First-principles data

## CHOH on EtCp-precovered Ir(111) (1.9 EtCp/nm²), surface cell area 1.61 nm²
rev-vdW-DF2 results
shortest C–Ir bond length between adsorbate and surface: 1.89 angstrom
intramolecular C–H bond length of the adsorbed species: 1.10 angstrom
intramolecular C–O bond length of the adsorbed species: 1.33 angstrom
intramolecular O–H bond length of the adsorbed species: 1.01 angstrom